Calculations on the reaction cyclo[C(CH(CH3)2)CHCHC(CH3)(O)CHCH]* → cymene* + O* on Ru(10-11) (cymene: p-cymene) with rev-vdW-DF2 (remark: this method missed its lab check) yield an activation barrier from the adsorbed reactant of 0.42 eV.